1. (10-10)-oriented Ti6Bi2P surface (P-62m, #189), d_slab = 6.3 Å: DFT (r2SCAN) average nearest-neighbor distance 2.576 Å, film thickness t from the outermost nuclear positions 4.509 Å, minimum interatomic distance 2.458 Å
2. (11-20)-oriented RuNi2Cu2 surface (R-3m, #166), d_slab = 6.4 Å: DFT-PBEsol average nearest-neighbor distance 2.421 Å, film thickness t from the outermost nuclear positions 4.943 Å, minimum interatomic distance 2.392 Å
3. (100)-oriented YMn2PN surface (Cmcm, #63), d_slab = 5.4 Å: DFT (r2SCAN) average nearest-neighbor distance 2.073 Å, film thickness t from the outermost nuclear positions 3.682 Å, minimum interatomic distance 1.850 Å
4. (001)-oriented PdAuCu3 surface (C2/c, #15), d_slab = 4.3 Å: DFT (r2SCAN) average nearest-neighbor distance 2.563 Å, film thickness t from the outermost nuclear positions 2.391 Å, minimum interatomic distance 2.506 Å
5. (100)-oriented SrAu2Al2 surface (I4/mmm, #139), d_slab = 8.6 Å: DFT (r2SCAN) average nearest-neighbor distance 2.700 Å, film thickness t from the outermost nuclear positions 6.325 Å, minimum interatomic distance 2.542 Å
6. AgAuPdSn (P3m1), (11-20) surface, 4.6 Å film: DFT (r2SCAN) average nearest-neighbor distance 2.698 Å, film thickness t from the outermost nuclear positions 3.636 Å, minimum interatomic distance 2.627 Å
7. (10-11)-oriented Pt2B surface (P6_3/mmc, #194), d_slab = 7.3 Å: DFT-PBEsol average nearest-neighbor distance 2.082 Å, film thickness t from the outermost nuclear positions 6.155 Å, minimum interatomic distance 2.043 Å
8. CaFAt (P4/nmm, #129), two-dimensional crystal, 2 ML: HSE06+D3 average nearest-neighbor distance 2.707 Å, vertical distance between the top and bottom atoms 15.71 Å, mean interlayer d-spacing 9.647 Å
9. CoSeS (P3m1), sheet, 2 layers: r2SCAN+rVV10 average nearest-neighbor distance 2.264 Å, vertical distance between the top and bottom atoms 7.741 Å, mean interlayer d-spacing 5.200 Å
10. Fe2Co2Ni (R3m), (11-20) surface, 6.2 Å film: DFT (r2SCAN) average nearest-neighbor distance 2.350 Å, film thickness t from the outermost nuclear positions 5.291 Å, minimum interatomic distance 2.269 Å
11. (100)-oriented B19 TiAu surface (Pmma, #51), d_slab = 13.8 Å: DFT (r2SCAN) average nearest-neighbor distance 2.789 Å, film thickness t from the outermost nuclear positions 11.53 Å, minimum interatomic distance 2.754 Å
12. (101)-oriented Nb5SiAs2 surface (I4/mcm, #140), d_slab = 11.4 Å: DFT (r2SCAN) average nearest-neighbor distance 2.620 Å, film thickness t from the outermost nuclear positions 10.09 Å, minimum interatomic distance 2.541 Å
13. (010)-oriented TiW3 surface (Immm, #71), d_slab = 4.4 Å: DFT (r2SCAN) average nearest-neighbor distance 2.604 Å, film thickness t from the outermost nuclear positions 2.415 Å, minimum interatomic distance 2.530 Å
14. V3W (Fm-3m), (110) surface, 6.4 Å film: DFT (r2SCAN) average nearest-neighbor distance 2.570 Å, film thickness t from the outermost nuclear positions 4.202 Å, minimum interatomic distance 2.557 Å
15. (11-20)-oriented B4PAs2Sb surface (R3m, #160), d_slab = 6.8 Å: DFT (r2SCAN) average nearest-neighbor distance 2.014 Å, film thickness t from the outermost nuclear positions 6.162 Å, minimum interatomic distance 1.908 Å
16. (001)-oriented MgS2 surface (Pa-3, #205), d_slab = 6.1 Å: hybrid DFT (HSE06) average nearest-neighbor distance 2.230 Å, film thickness t from the outermost nuclear positions 4.394 Å, minimum interatomic distance 2.086 Å